Gd3Sc2Al3O12 (Ia-3d): calculated and measured properties

Bulk modulus: calculated: DFT-r2SCAN 169 GPa; r²SCAN+rVV10 174 GPa | experiment: 191.6 GPa (garnet)
Density: calculated: r²SCAN+rVV10 5.82 g/cm³; DFT-r2SCAN 5.78 g/cm³ | experiment: 5.822 g/cm³ (single crystal); 5.82 g/cm³ (garnet, single crystal)